Calculated properties

Calculations on ordered Hf0.5Zr0.5In3 in P4/nmm, #129 with SOGGA (remark: doubtful: it includes the strain energy of another functional's geometry) yield a ΔHf of -0.24 eV per atom. Calculations on FeMo4Ti5 in P4/mmm, #123 with r²SCAN yield a ΔHf of -0.03 eV per atom.